Computed values

Y<sub>2</sub>ScVO<sub>6</sub> (R3, #146) was studied in r²SCAN+U and HSE06, where its maximum polar-mode LO frequency ω<sub>LO</sub> equals 704 cm⁻¹.

Within DFT-r2SCAN, SrTaAsO<sub>6</sub> (P312, #149) is found to have a maximum polar-mode LO frequency ω<sub>LO</sub> of 721 cm⁻¹.

Within DFT-r2SCAN, antifluorite magnesium germanide is found to have a maximum polar-mode LO frequency ω<sub>LO</sub> of 270 cm⁻¹.

Within DFT-r2SCAN, Ge(SeO<sub>3</sub>)<sub>2</sub> (Pa-3, #205) is found to have a maximum polar-mode LO frequency ω<sub>LO</sub> of 857 cm⁻¹.